Simulation summary

- SbAs in No. 160: DFT (LDA) (remark: doubtful: the cell and its end members may not have kept one structure) energy of mixing from Sb and As in the R-3m structure -11.93 meV/atom